a single Cu adatom on W(110) with Si in a quarter of its top layer by transition-state theory on r2SCAN+rVV10 (remark: not checked against measurements; the added element's arrangement is assumed; the prefactor is assumed, and may be tenfold off) => adatom-surface atom exchange rate per path at 25 °C 2000 s⁻¹, adatom-surface atom exchange rate per path at 100 °C 130000 s⁻¹, adatom-surface atom exchange rate per path at 250 °C 1.5e+07 s⁻¹, adatom-surface atom exchange rate per path at 400 °C 2.2e+08 s⁻¹
bare Mo(110) vs. a-SiO2 (4.1 OH/nm²), initial uptake of Mo(CO)6 after the inhibitor (dimethylamino)trimethylsilane (100 Pa; a layer with a one-molecule gap in each cell wherever it stays), precursor pressure of 10 Pa by transition-state theory on rev-vdW-DF2//r2SCAN+rVV10 (no better than guessing on published processes) (remark: this method missed its lab check on sticking probabilities; first steps on ideal surfaces, not a film's selectivity; one patch of a glass that a learned potential made; the slab has a lower form; this approach missed its lab check on selectivity; uptake on Mo(110) may be too high; uptake on SiO2 is rough) => orders of magnitude by which uptake on Mo(110) is faster than on SiO2 at 150 °C 16.2, orders of magnitude by which uptake on Mo(110) is faster than on SiO2 at 250 °C 13.8
a free-standing (001) film of 6 cation layers cut from polar orthorhombic (Pca21) Hf0.5Zr0.5O2, polar axis c, Hf and Zr in alternate planes, with 4 H2O taken up on each face per 26 Å² cell, faces named by its polarization as cut by one-shot HSE06 on r2SCAN+rVV10 orbitals and geometries (remark: the same calculation in r2SCAN+rVV10 missed its lab check; the film left that phase as it relaxed, and what it became depends on the search; rough, as the bare film leaves this phase) => energy of adsorption on the initially bare film, per H2O (negative when energetically favoured) -0.915 eV
amorphous Ga-Zn-O with Ga:Zn = 2:1, O atom (bonded to 2 Ga and 1 Zn; 3.80 Å from the defect) at an O vacancy (charge 0; the missing O was bonded to 1 Ga and 2 Zn; nearest metals Zn at 1.3 Å, Ga at 1.8 Å, Zn at 2.8 Å, Ga at 3.0 Å and Zn at 3.1 Å) by LAK on r2SCAN geometries (remark: such values missed their lab check; a learned potential made the glass; includes a lasting rearrangement of the glass) => ¹⁷O QCC (C_Q) 4.37 MHz
silicon, interstitial C adjacent to Ga on a lattice site, charge 0, C2v symmetry, local vibrational mode: the highest of 2 by r2SCAN => ν_harm 948 cm-1, vibrational wavenumber in the harmonic approximation using a cell with 64 sites and a single k point 964 cm-1, harmonic vibrational wavenumber after ¹²C → ¹³C isotopic substitution of the defect's C 917 cm-1
N2 adsorbed on fluorinated monoclinic ZrO2(-111), with 18.0 F per nm², coverage 0.75 per nm², intact by rev-vdW-DF2//r2SCAN+rVV10 (remark: not checked against measurements; the surface is metastable, as it has a lower form) => electronic adsorption energy ΔE_ads, exothermic negative -0.15 eV
free-standing HfO2 slab (parent phase: monoclinic P21/c, orientation: (110), cation layers: 8), under -1.5% biaxial strain, clean surfaces by r2SCAN+rVV10 (remark: not checked against measurements; the k-mesh can miss a band edge) => bulk-referenced electron affinity (average of the two surfaces) 1.58 eV
gas-phase dissociation CF3OCH3⁺ → CF3 + OCH3⁺ (rearranged), parent molecule: methyl trifluoromethyl ether by ωB97M-V//ωB97X-D3(BJ) (remark: not checked against measurements) => dissociation energy D_0 0.30 eV